crystal; symmetry; case; experiment; functional; remark; result
O₂Se; Fdd2; -; -; DD-r2SCANH; -; computed smallest direct gap 5.303 eV
H₂O₄S; C2/c; -; -; HSE06+D3(BJ); -; computed smallest direct gap 8.707 eV
Cl₂NNa₅; R-3m; -; -; LAK; doubtful: the gap is so narrow that the bands may be crossed or inverted; computed smallest direct gap 0.070 eV
GeSi₇; P-43m; +2.4% uniaxial strain along [111]; -; r²SCAN; -; computed smallest direct gap 0.497 eV
GaKS₄Sn; I-4; +1.5% biaxial strain in the (001) plane, other dimensions held; unstrained GaKS4Sn (cubic, Pa-3): band gap 2.1 eV; CAM-B3LYP; -; computed smallest direct gap 6.096 eV
Cd₂CsP₂Rb; P4mm; -0.8% biaxial strain in the (001) plane; -; HSE; -; "computed smallest direct gap 1.206 eV; energy relative to the unstrained cell 0.762 meV/atom; mean in-plane stress, positive in tension -0.520 GPa"
scheelite-type MoO₄Sr; I4₁/a; +4.5% biaxial strain in the (100) plane; -; HSE; -; computed smallest direct gap 5.178 eV
KS₂Y; R-3m; +2% biaxial strain in the (11-20) plane, other dimensions held; -; DD-r2SCANH; -; computed smallest direct gap 4.941 eV
HSY; P6₃/mmc; +1% biaxial strain in the (11-20) plane; -; HSE; -; "computed smallest direct gap 2.911 eV; energy relative to the unstrained cell 1.969 meV/atom; mean in-plane stress, positive in tension 2.060 GPa"
As₂CuSc₃Te₂; P-4m2; -; -; BEEF-vdW; -; computed smallest direct gap 0.954 eV
N₂SiZn; I-42d; -; -; MS0; -; computed smallest direct gap 3.810 eV
AgCd₂InS₄; I-42m; on the lattice of AgZn2InS4; -; WC; -; computed smallest direct gap 1.008 eV
AlLuO₃; R32; on the lattice of GaAlO3; -; MS1; -; computed smallest direct gap 5.500 eV
Cl₂HgO₂SnSr; Cm; -; -; HSE; -; computed smallest direct gap 3.546 eV
BeZn2S2Se; I-4m2; -; -; GGA-PBEsol; -; computed smallest direct gap 2.327 eV
AgCl₂Rb; P4/nmm; -; -; HSE; -; computed smallest direct gap 3.861 eV
BaNiO₃; P6₃mc; -; -; HSE; -; computed smallest direct gap 3.281 eV
SnSi3; Imm2; -1.6% uniaxial strain along [001]; -; M08-HX; -; computed smallest direct gap 2.662 eV
SSeZr; P2₁/m; +1.5% biaxial strain in the (100) plane; -; GW (G0W0 from PBE); -; computed smallest direct gap 1.694 eV
Na2SnGeCl6; R3; -1.5% uniaxial strain along [1-100]; -; PBEsol0; -; computed smallest direct gap 5.332 eV
AlB2N3; Cmc21; at 12 GPa; -; r²SCAN; -; computed smallest direct gap 5.218 eV
CdHfN2; I41/amd; -; -; r²SCAN; -; computed smallest direct gap 2.061 eV
AlBN₂; Pc; -; -; GW (G0W0 from HSE06); -; computed smallest direct gap 5.035 eV
BrF₃Sn₂; Cmcm; on the lattice of Sn2F3I; -; HSE; -; computed smallest direct gap 3.849 eV